DFT results

r2SCAN on HSE06 geometries gives N on O's site next to N on O's site in anatase TiO2 (space group I41/amd) (charge +1, spin 1/2, about Cs symmetry, nucleus: Ti with 4 O at 1.84 to 1.93 Å and 2 N at 1.90 to 2.23 Å, 2.23 Å from the atom with the most spin) (remark: not checked against measurements; this charge is never the stable one) a nuclear quadrupole coupling constant CQ of ⁴⁷Ti of 6.71 MHz. PBEsol on HSE06 geometries predicts that a complex of Hf-site Ti and a Si vacancy in hafnon (hafnium silicate) (charge -3, spin 1/2, about Cs symmetry, nucleus: Ti with 6 O at 1.75 to 2.39 Å, part of the defect, 3.73 Å from the atom with the most spin) (remark: not checked against measurements) has a nuclear quadrupole coupling constant CQ of ⁴⁷Ti of -25.2 MHz. DD-PBE0 on HSE06 geometries predicts that Cr on Ti's site in tetragonal SrTiO3 (space group I4/mcm) (charge +1, spin 1/2, about C1 symmetry, nucleus: Ti with 6 O at 1.83 to 2.09 Å, 3.94 Å from the atom with the most spin) (remark: not checked against measurements; some of the distortion may be the host's own; the sign means little, as η is near 1) has a nuclear quadrupole coupling constant CQ of ⁴⁷Ti of -3.28 MHz. PBEsol on HSE06 geometries gives a complex of Ga-site Be and Ga-site Ti in monoclinic gallium(III) oxide (charge +1, spin 1/2, on the Ga site with 4 O at a mean 1.84 Å and the Ga site with 6 O at a mean 2.00 Å, about Cs symmetry, nucleus: Ti with 6 O at 1.87 to 2.10 Å, part of the defect, 3.51 Å from the atom with the most spin) (remark: not checked against measurements) a nuclear quadrupole coupling constant CQ of ⁴⁷Ti of 20.6 MHz.